Task: estimate the r2SCAN result for Ag2Zn3Ga2 (C2/m, #12).
Answer: shortest distance between two atoms 2.656 Å

Q: What does PBEsol give for gallium niobate (I41md, #109)?
A: The electron effective mass is 1.02 electron masses.

Task: estimate the HSE06 result for Ga replacing vanadium (Ga(V)) in indium vanadate-III (1/6 substitution).
Answer: calculated widest gap near the Fermi level 2.670 eV, calculated gap between filled and empty levels 2.670 eV, net spin moment of the cell 2 μB and largest spin moment on one atom 0.824 μB

Q: What does HSE06 give for K8Na3LiP4 (Imm2) (remark: doubtful: it includes the strain energy of another functional's geometry)?
A: The energy of mixing from K2NaP and K2LiP in the P63/mmc structure is 5.726 meV/atom.

Task: estimate the HSE06+D3(BJ) result for a freestanding sheet of Hf2ZrSnS8 (Pm, #6) (1 ML).
Answer: ionization energy 7.15 eV

Task: estimate the r2SCAN+rVV10 result for Ba3Nb2O7 (I4/mmm).
Answer: density of states within about 0.4 eV of the Fermi level 0.248 states/eV per atom

Task: estimate the r2SCAN+SOC result for Br substituting for Se in Cu2CdSnS2Se2 (C2) (1 in 8) (remark: doubtful: it includes the strain energy of another functional's geometry).
Answer: substitution energy 0.44 eV

Q: What does v2-sregTM give for the (0 1 0) facet of Sr2CaAu (Pnma, #62) (10.3 Å thin film)?
A: The calculated band gap is 0.00 eV.

Task: estimate the TM result for NaPdTl2F6 (I4/mmm, #139).
Answer: density of states within about 0.4 eV of the Fermi level 0.296 states/eV per atom

Task: estimate the HSE06 result for the (1 1 0) facet of Y3Cu4Zn2 (C2/m, #12) (11.6 Å thin film) (remark: doubtful: it includes the strain energy of another functional's geometry).
Answer: surface energy 1.24 J/m²

Q: What does PBEsol give for a neutral Ge-on-Sb antisite defect (Ge(Sb)) in GST124 (R-3m, #166) (28-atom cell, μ_i = μ_i(pure element))?
A: The formation energy is -0.01 eV.

Q: What does r2SCAN give for Hf5NbFe4 (P4/mmm, #123)?
A: The density of states within about 0.2 eV of the Fermi level is 0.380 states/eV per atom.

Task: estimate the HSE06 result for Cu replacing Cd (Cu(Cd)) (site 2 of 2) in ordered Cd0.5Zn0.5O (Cm, #8) (25% Cu-doped).
Answer: calculated widest gap near the Fermi level 1.552 eV, calculated gap between filled and empty levels 1.552 eV, net spin moment of the cell 1.001 μB and largest spin moment on one atom 0.757 μB

Task: estimate the SevenNet-0 (machine-learned potential) result for the (1 0 0) facet of YTaGe (P4/nmm, #129) (4.0 Å thin film).
Answer: surface energy 1.44 J/m²

Q: What does r2SCAN+rVV10 give for Ge replacing N (Ge(N)) in zinc cyanamide (C2, #5) (1/16 substitution)?
A: The substitution energy is 4.12 eV.

Task: estimate the r2SCAN-L result for barium disilicide (P6/mmm, #191).
Answer: density of states within about 0.4 eV of the Fermi level 0.555 states/eV per atom

Task: estimate the HSE06 result for the (0 1 0) facet of AcLaS4 (Cm, #8) (5.2 Å thin film).
Answer: calculated band gap 3.50 eV

Task: estimate the PBEsol result for the (0 0 1) facet of Ca2MnN3 (P-1, #2) (5.8 Å thin film).
Answer: ionization energy 2.90 eV

Q: What does r2SCAN+SOC give for La2Au2Ga (P4/mbm, #127)?
A: The density of states within about 0.2 eV of the Fermi level is 0.650 states/eV per atom.

Task: estimate the PBEsol result for a neutral Cs vacancy in CsGdS2 (R-3m) (28-atom cell).
Answer: mean outward shift of the defect site's first shell of neighbours 0.039 Å and largest shift of a host atom 0.127 Å

Task: estimate the HSE06 result for platinum (P63/mmc, #194).
Answer: calculated band gap 0.00 eV
Experiment gives Pt (Fm-3m) a band gap of 0 eV (a metal, no gap).

Q: What does r2SCAN give for Si replacing P (Si(P)) (site 3 of 3) in Al4NP3 (R3m, #160) (1/12 substitution) (remark: doubtful: the moment doesn't fit the electron count, so bands are partly filled on this k-mesh)?
A: The net spin moment of the cell is 0.556 μB and the largest spin moment on one atom is 0.153 μB.

Task: estimate the HSE06 result for Ge replacing Al (Ge(Al)) in L21 Co2FeAl (1/8 substitution) (remark: doubtful: it includes the strain energy of another functional's geometry).
Answer: substitution energy 0.13 eV

Task: estimate the r2SCAN+SOC result for SrBi2O6 (P-31m, #162).
Answer: calculated widest gap near the Fermi level 1.907 eV and calculated gap between filled and empty levels 1.907 eV
In experiments on SrBi2O6 (P-31m), the optical gap is 2.0 eV (diffuse reflectance).

Q: What does PBEsol give for a (11-20) film of TaWC2 (about 7 Å thick)?
A: The work function is 4.42 eV.

Q: What does PBEsol give for Nb replacing Mg (Nb(Mg)) in wurtzite magnesium telluride (1/24 substitution)?
A: The substitution energy is 4.00 eV.

Task: estimate the r2SCAN result for SrCuCo2F8 (Cmmm) (remark: doubtful).
Answer: hole mass (harmonic mean over directions) 9.102 m_e

Task: estimate the PBEsol result for LaAu4 (I4/mmm, #139).
Answer: density of states within about 0.2 eV of the Fermi level 0.366 states/eV per atom, shear modulus (Hill average) 19.37 GPa, Young's modulus (Hill average) 55.04 GPa, elastic constant C11 158.8 GPa, elastic constant C12 112.7 GPa and elastic constant C13 86.81 GPa

Q: What does GAM give for Ag replacing Pd (Ag(Pd)) (4-fold site) in Sr2PtPd3Si4 (C222, #21) (1/9 substitution) (remark: doubtful: it includes the strain energy of another functional's geometry)?
A: The substitution energy is 1.65 eV.

Task: estimate the rVV10 result for a freestanding sheet of silicon phosphide (R3m, #160) (2-layer slab).
Answer: ionization energy 5.54 eV

Q: What does BEEF-vdW give for the (1 0 0) facet of ZrTa2N (P4/nmm, #129) (4.9 Å thin film)?
A: The density of states within about 0.2 eV of the Fermi level is 0.745 states/eV per atom.

Task: estimate the PBEsol result for a neutral Au vacancy (V(Au)) (site 3 of 5) in Au12Ag3Cu (P4/mmm, #123) (32-atom cell, μ_i = μ_i(pure element)).
Answer: formation energy 0.91 eV